Calculated properties

Ni grown on Ni(111) by thermal ALD with NiCp2 as the precursor and H2O2 as the co-reactant, doses: 10 Pa for 2 s then 100 Pa for 10 s, with 5 s purges
functional: a mean-field microkinetic model on r2SCAN+rVV10//rev-vdW-DF2 (worse than guessing on published processes)
remark: this model missed its lab check; the model has no sink for the precursor's carbon, so any that stays limits growth; no growth of Ni, with solid C favoured; that may be false, as this functional puts deposition too far uphill
net Ni gain per ALD cycle at a substrate temperature of 100 °C: 0.00 atoms/nm²
net Ni gain per ALD cycle at a substrate temperature of 200 °C: 0.00 atoms/nm²